First-principles data

Cu$_{12}$ZnGe$_3$ [#123] / r²SCAN / unscreened free-electron (Drude) plasma energy: 7.32 eV / lowest principal unscreened plasma frequency: 6.79 eV / lowest plasmon energy ħω_pl: 16.63 eV / negative of the ratio of the real to the imaginary part of the permittivity at 633 nm: 2.6 / solar absorptivity of the opaque material: 21 % / visible transmittance T$_{vis}$ at a film thickness of 10 nm: 44 %
TbPt₂Si [Pnma] / r²SCAN / unscreened free-electron (Drude) plasma energy: 2.77 eV / lowest principal unscreened plasma frequency: 2.33 eV / lowest plasmon energy ħω_pl: 18.14 eV / solar absorptivity of the opaque material: 48 % / visible transmittance T$_{vis}$ at a film thickness of 10 nm: 22 % / hyperbolic bandwidth: 0.00 eV
NiCoSe$_4$ [#12] / r2SCAN+rVV10 / unscreened free-electron (Drude) plasma energy: 3.88 eV / lowest principal unscreened plasma frequency: 3.01 eV / lowest plasmon energy ħω_pl: 21.35 eV / negative of the ratio of the real to the imaginary part of the permittivity at 633 nm: 0.02 / solar absorptivity of the opaque material: 44 % / visible transmittance T$_{vis}$ at a film thickness of 10 nm: 24 %
BaYPd$_2$In$_4$ [#38] / r²SCAN / unscreened free-electron (Drude) plasma energy: 3.24 eV / lowest principal unscreened plasma frequency: 3.04 eV / lowest plasmon energy ħω_pl: 11.37 eV / solar absorptivity of the opaque material: 42 % / visible transmittance T$_{vis}$ at a film thickness of 10 nm: 22 % / hyperbolic bandwidth: 0.00 eV